vapor-phase conversion of TaF5 to Ta(N(CH3)2)F4 by protonolysis with HN(CH3)2 (byproduct HF); ωB97X-D3(BJ); entropy of reaction at 298 K and 1 bar: -10.2 J/(mol K); zero-point vibrational energy contribution to the heat of reaction: -8.6 kJ mol⁻¹
gas-phase reaction SiCl(CH3)3 + SiH3OH → Si(CH3)3(OSiH3) + HCl, second reactant: a molecular model of a lone silanol, in its smallest model; surface modeled: silica; ωB97X-D3(BJ); entropy of reaction at 298 K and 1 bar: -4.1 J/(mol K); zero-point vibrational energy contribution to the heat of reaction: -8.4 kJ mol⁻¹
ligand-exchange pathway from TiF4 + SiCl4 to TiClF3 + SiCl3F in the gas phase; ωB97X-D3(BJ); entropy of reaction at 298 K and 1 bar: 22.8 J/(mol K); zero-point vibrational energy contribution to the heat of reaction: 1.0 kJ mol⁻¹
gas-phase reaction Hf(CH3O)(MeCp)2(CH3) + HOSiH2OSiH2OH → Hf(OSiH2OSiH2OH)(CH3O)(MeCp)2 + CH4, second reactant: a molecular model of a pair of neighbouring silanols; surface modeled: silica; ωB97X-D3(BJ); entropy of reaction at 298 K and 1 bar: -72.5 J/(mol K); zero-point vibrational energy contribution to the heat of reaction: 3.5 kJ mol⁻¹
gas-phase silylation Al(CH3CH(CH3)O)(CH3)2 + Si2H6 → Al(SiH3)(CH3)2 + SiH3OCH(CH3)2; ωB97X-D3(BJ); entropy of reaction at 298 K and 1 bar: 22.8 J/(mol K); zero-point vibrational energy contribution to the heat of reaction: 0.5 kJ mol⁻¹
the gas-phase protolysis ZrF4 + HI → ZrF3I + HF; ωB97X-D3(BJ); entropy of reaction at 298 K and 1 bar: 7.6 J/(mol K); zero-point vibrational energy contribution to the heat of reaction: 6.9 kJ mol⁻¹
gas-phase silyl group transfer between NbF5 and Si2Cl6 producing Nb(SiCl3)F4 and SiCl3F; ωB97X-D3(BJ); entropy of reaction at 298 K and 1 bar: 16.0 J/(mol K); zero-point vibrational energy contribution to the heat of reaction: 0.9 kJ mol⁻¹
ligand-exchange pathway from ZrF4 + Si2H6 to ZrHF3 + SiH3SiH2F in the gas phase; ωB97X-D3(BJ); entropy of reaction at 298 K and 1 bar: 26.9 J/(mol K); zero-point vibrational energy contribution to the heat of reaction: -1.5 kJ mol⁻¹
the gas-phase reaction MoOF4 + Si(OOH)(OSiH3)3 → MoO(OOSi(OSiH3)3)F3 + HF, second reactant: a molecular model of a hydroperoxide; surface modeled: silica; ωB97X-D3(BJ) (remark: the new group bends back onto the metal, which a surface may not allow); entropy of reaction at 298 K and 1 bar: -62.4 J/(mol K); zero-point vibrational energy contribution to the heat of reaction: -4.3 kJ mol⁻¹
gas-phase ligand exchange Rh(C2H4)2(acac) + Al(CH3)3 → Rh(C2H4)2(CH3) + Al(acac)(CH3)2, acac: acetylacetonate; ωB97X-D3(BJ); entropy of reaction at 298 K and 1 bar: 8.2 J/(mol K); zero-point vibrational energy contribution to the heat of reaction: 0.0 kJ mol⁻¹
gas-phase reaction Mo(N(CH3)2)4 + SiH3NHSiH3 → Mo(N(SiH3)2)(N(CH3)2)3 + HN(CH3)2, second reactant: a molecular model of an imide bridge; surface modeled: silicon nitride; ωB97X-D3(BJ); entropy of reaction at 298 K and 1 bar: 7.3 J/(mol K); zero-point vibrational energy contribution to the heat of reaction: 4.5 kJ mol⁻¹
gas-phase reaction RuO4 + Si(OH)3(Si(OH)3) → RuO2(OSi(OH)3)2, second reactant: a molecular model of an oxygen vacancy, which is an Si-Si bond; surface modeled: silica; ωB97X-D3(BJ); entropy of reaction at 298 K and 1 bar: -168.8 J/(mol K); zero-point vibrational energy contribution to the heat of reaction: 9.1 kJ mol⁻¹
oxidative addition Rh(acac)(CO) (g) + SiH2Cl2 (g) → RhH(SiHCl2)(acac)(CO) (g), acac: acetylacetonate; ωB97X-D3(BJ); entropy of reaction at 298 K and 1 bar: -175.4 J/(mol K); zero-point vibrational energy contribution to the heat of reaction: 4.7 kJ mol⁻¹
gas-phase reaction HfCl4 + Si(NH2)4 → Hf(NHSi(NH2)3)Cl3 + HCl, second reactant: a molecular model of an amino group; surface modeled: silicon nitride; ωB97X-D3(BJ) (remark: the pair has a much lower bound form, so the molecule may stay on the site instead; the new group bends back onto the metal, which a surface may not allow); entropy of reaction at 298 K and 1 bar: -12.1 J/(mol K); zero-point vibrational energy contribution to the heat of reaction: -8.6 kJ mol⁻¹
gas-phase reaction RuF5 + N2H4 → Ru(NH2NH)F4 + HF; ωB97X-D3(BJ) (remark: spin-contaminated); entropy of reaction at 298 K and 1 bar: -16.3 J/(mol K); zero-point vibrational energy contribution to the heat of reaction: -10.5 kJ mol⁻¹
gas-phase silyl group transfer between BCl3 and Si2Cl6 producing BCl2SiCl3 and SiCl4; ωB97X-D3(BJ); entropy of reaction at 298 K and 1 bar: 10.3 J/(mol K); zero-point vibrational energy contribution to the heat of reaction: 0.3 kJ mol⁻¹
bimolecular oxidative-addition reaction between IrCl(CO)3(g) and SiH4(g) producing IrH(SiH3)Cl(CO)3(g); ωB97X-D3(BJ); entropy of reaction at 298 K and 1 bar: -138.3 J/(mol K); zero-point vibrational energy contribution to the heat of reaction: 8.8 kJ mol⁻¹
bimolecular oxidative-addition reaction between PtCl2(CO)(g) and Si2H6(g) producing Pt(SiH3)2Cl2(CO)(g); ωB97X-D3(BJ) (remark: a species has a lower, rearranged form); entropy of reaction at 298 K and 1 bar: -170.6 J/(mol K); zero-point vibrational energy contribution to the heat of reaction: 10.0 kJ mol⁻¹
gas-phase silyl group transfer between IrCl3 and Si2H6 producing Ir(SiH3)Cl2 and SiH3Cl; ωB97X-D3(BJ); entropy of reaction at 298 K and 1 bar: 4.5 J/(mol K); zero-point vibrational energy contribution to the heat of reaction: 4.2 kJ mol⁻¹
the gas-phase reaction MoOF4 + Si(OH)2(OSiH3)2 → MoO(OSi(OH)(OSiH3)2)F3 + HF, second reactant: a molecular model of a geminal silanol; surface modeled: silica; ωB97X-D3(BJ) (remark: the new group bends back onto the metal, which a surface may not allow); entropy of reaction at 298 K and 1 bar: -50.2 J/(mol K); zero-point vibrational energy contribution to the heat of reaction: -3.5 kJ mol⁻¹
ligand-exchange pathway from MoF6 + SiH2Cl2 to MoHF5 + SiHCl2F in the gas phase; ωB97X-D3(BJ); entropy of reaction at 298 K and 1 bar: 26.9 J/(mol K); zero-point vibrational energy contribution to the heat of reaction: 3.1 kJ mol⁻¹
gas-phase oxidative addition Ru(C2H5)Cp(CO) + SiH2Cl2 → RuH(SiHCl2)(C2H5)Cp(CO); ωB97X-D3(BJ) (remark: the bond is only partly broken in the product); entropy of reaction at 298 K and 1 bar: -181.1 J/(mol K); zero-point vibrational energy contribution to the heat of reaction: 11.2 kJ mol⁻¹
gas-phase silyl group transfer between TiBr4 and SiH4 producing Ti(SiH3)Br3 and HBr; ωB97X-D3(BJ); entropy of reaction at 298 K and 1 bar: 23.3 J/(mol K); zero-point vibrational energy contribution to the heat of reaction: -3.9 kJ mol⁻¹
gas-phase silylation MoH2Cp2 + SiH4 → MoH2(SiH3)Cp + CpH; ωB97X-D3(BJ); entropy of reaction at 298 K and 1 bar: 72.4 J/(mol K); zero-point vibrational energy contribution to the heat of reaction: -5.0 kJ mol⁻¹